Formula  System  Method  Remark  ΔEB(In 1s, initial state) with respect to the pristine-film In average [eV]  Initial-state contribution to the In 1s binding energy shift, referenced to the same atom with no defect present [eV]
a-InGaZnO (In:Ga:Zn = 3:2:1)  In atom (bonded to 6 O; 3.61 Å from the defect) at an O vacancy (charge +2; the missing O was bonded to 2 In, 1 Ga and 1 Zn; nearest metals In at 2.3 Å, In at 2.3 Å, Ga at 2.3 Å, Zn at 2.4 Å and Ga at 3.6 Å)  r2SCAN  not checked against measurements; a learned potential made the glass; includes a lasting rearrangement of the glass; without the cell's charged background, about 0.2 eV higher per unit of positive charge; with the core hole its sign may differ  0.31  0.44
a-InGaZnO (In:Ga:Zn = 3:1:1)  In atom (bonded to 6 O; 3.77 Å from the defect) at an O vacancy (charge 0; the missing O was bonded to 4 In; nearest metals In at 1.8 Å, In at 2.1 Å, In at 2.4 Å, In at 2.6 Å and In at 3.8 Å)  r2SCAN  not checked against measurements; a learned potential made the glass; with the core hole its sign may differ  0.25  0.20
amorphous In-Ga-Zn oxide (In:Ga:Zn = 2:3:1)  In atom (bonded to 6 O; 2.86 Å from the defect) at interstitial H (charge -1; as a hydroxyl; nearest metals Ga at 2.3 Å, Ga at 2.3 Å, Ga at 2.7 Å, In at 2.8 Å and In at 2.9 Å)  r2SCAN  not checked against measurements; a learned potential made the glass; metals trap two of the electrons, and in HSE06 such forms are almost never as stable as charge +1; without the cell's charged background, about 0.2 eV higher per unit of positive charge; with the core hole its sign may differ  0.04  0.27
amorphous In-Ga oxide (In:Ga = 2:1)  In atom (bonded to 6 O; 3.18 Å from the defect) at interstitial H (charge +1; as a hydroxyl; nearest metals In at 2.5 Å, In at 2.6 Å, In at 2.8 Å, Ga at 2.8 Å and In at 3.1 Å)  r2SCAN  not checked against measurements; a learned potential made the glass; without the cell's charged background, about 0.2 eV higher per unit of positive charge; with the core hole its sign may differ  -0.08  0.10